First-principles data

Compound; Space group; Case; Theory; Remark; Result
hexagonal Re (rhenium); P6_3/mmc; (10-11) face, 16.8 Å slab, cut between atomic planes 1.75 Å apart, reconstructed in a cell of 5.24 × 5.51 Å at 105°, for the outermost Re atom; DFT-r2SCAN; in r2SCAN the structure is unstable, or nearly so, even before it's strained; "partial charge from Bader analysis -0.10 e; closest Re–Re separation 2.547 Å"
rhombohedral LiTaO3 (lithium tantalate); R3c; (10-11) face, LiNbO3-type structure, 16.9 Å slab, with a stepped cut in a cell of 5.47 × 9.09 Å at 86°, on one of the slab's two faces, for the outermost O atom; DFT-r2SCAN; "may depend on the slab's thickness; the slab may have begun to change phase, so it may depend on the thickness"; "Bader charge (lower of 2 distinct values) -1.24 e; net Bader charge, the higher of its 2 different values -1.18 e; nearest-neighbor O–Ta distance (smaller of 2 distinct values) 1.789 Å; nearest-neighbor O–Ta distance (larger of 2 distinct values) 1.817 Å"
cubic VC (vanadium carbide); Fm-3m; (110) face, 16.1 Å slab, with a stepped cut in a cell of 4.14 × 5.86 Å, for the V atom 0.21 Å below the outermost atom; DFT-r2SCAN; "r2SCAN probably overstates the clean faces' magnetism; the slab has begun to turn into another phase"; "partial charge from Bader analysis 1.52 e; minimum V-C distance 1.869 Å"
HfN; Fm-3m; (111) surface, 15.7 Å slab, with a stepped cut in a cell of 3.20 × 5.54 Å, for the N atom 2.35 Å below the outermost atom; DFT-r2SCAN; r2SCAN probably overstates the clean faces' magnetism; "partial charge from Bader analysis -1.92 e; minimum N-Hf distance 2.232 Å"
cubic TaN (tantalum nitride); Fm-3m; (110) face, 15.5 Å slab, a cut that shares one atomic plane's atoms between the two sides, with N outermost on one side and Ta on the other, reconstructed in a cell of 3.11 × 8.79 Å, on the side cut with Ta outermost, for the Ta atom 0.40 Å below the outermost atom; DFT-r2SCAN; "in r2SCAN the structure is unstable, or nearly so, even before it's strained; may depend on the slab's thickness; r2SCAN probably overstates the clean faces' magnetism; the clean faces are a reconstruction, which may need heat to form; the slab may have begun to change phase, so it may depend on the thickness; the slab has begun to turn into another phase"; "partial charge from Bader analysis 1.45 e; minimum Ta-N distance 1.97 Å"